DFT results

When the reaction N-Hf(NH2)2(NMe2)* + NH3 → N-Hf(NH2)3* + HNMe2 (co-reactant's ligand exchange; following N-H* + Hf(NMe2)4 → N-Hf(NMe2)3* + HNMe2 and then N-Hf(NMe2)3* + NH3 → N-Hf(NH2)(NMe2)2* + HNMe2 and then N-Hf(NH2)(NMe2)2* + NH3 → N-Hf(NH2)2(NMe2)* + HNMe2; the grafted Hf is bonded to one N, one NH and one NH2 of the surface) on β-Si3N4(0001) surface with 6.0 NH2/nm² and 6.0 NH/nm² (1.50 nm² cell) is calculated with r2SCAN+rVV10, the d(Hf-N) of the new bond, product is 2.03 Å.